DFT results

| Compound | System | Method | Remark | min. principal dielectric constant (static) | Intermediate principal static dielectric constant | Largest principal zero-frequency dielectric constant |
|---|---|---|---|---|---|---|
| perovskite BaTiO3 with 1 K for Ba and 1 Nb for Ti in 8 formula units | one quasi-random cell, stress-free, space group Cm, pseudocubic axes a ≤ b ≤ c, single domain at 0 K and fixed strain | DFT (PBEsol) | the same calculation in r2SCAN+rVV10 missed its lab check; the cell is polar, so this may be a frozen ferroelectric's response | 43.4 | 70.2 | 78.4 |
| perovskite superlattice with SrTiO3 and SrZrO3 layered parallel to the (001) plane | 1/3 SL, zero-stress cell, space group 7 (Pc), pseudocubic frame, a ≤ b, single domain at 0 K, mechanically clamped | DFT (PBEsol) | not checked against measurements; the cell is polar, so this may be a frozen ferroelectric's response; its force constants are noisier than usual; omits the quantum motion that keeps real SrTiO3 non-polar | 36.0 | 36.5 | 57.3 |